{"formula": "Si", "sg": "C2/m, No. 12", "xc": "r²SCAN", "lattice constant a [Å]": 13.84, "lattice constant b [Å]": 3.851, "lattice constant c [Å]": 6.335, "density [g/cm³]": 2.226, "mean distance to the nearest neighbour [Å]": 2.340, "β of the conventional cell [°]": 96.78, "experimental value": "Si (Fd-3m): density 2329 kg/m³ (293 K)"}
{"formula": "Ta-Ru-Ni-Al compound Ta₄Ru₂NiAl₉", "sg": "P4mm, No. 99", "xc": "r²SCAN", "lattice constant a [Å]": 3.902, "lattice constant c [Å]": 15.89, "density [g/cm³]": 8.426, "mean distance to the nearest neighbour [Å]": 2.720, "shortest distance from Ta to its first shell of neighbours [Å]": 2.648, "longest distance from Ta to its first shell of neighbours [Å]": 2.951}